Computed values

bare TiN(100) versus amorphous SiO2 with 4.1 OH per nm², initial uptake of MoCl5 after the inhibitor dichlorodimethylsilane (100 Pa; a full layer wherever it stays), precursor at 10 Pa by transition-state theory on rev-vdW-DF2//r2SCAN+rVV10 (no better than guessing on published processes) (remark: this method missed its lab check on sticking probabilities; first steps on ideal surfaces, not a film's selectivity; one patch of a glass that a learned potential made; the slab has a lower form; this approach missed its lab check on selectivity; uptake on SiO2 may be too low; uptake on TiN(100) may be too high) -> log10 of the uptake rate on TiN(100) over that on SiO2 (250 °C) 2.0, log10 of the uptake rate on TiN(100) over that on SiO2 (400 °C) 2.5, log10 of the uptake rate on TiN(100) over that on SiO2 (550 °C) 2.8